Task: estimate the r2SCAN result for Li7AlNb2O10 (space group P1).
Answer: G 69 GPa and modulus of elasticity 173 GPa

Task: estimate the r2SCAN+U result for BeV2O6 (space group P-1).
Answer: G 12 GPa and modulus of elasticity 30 GPa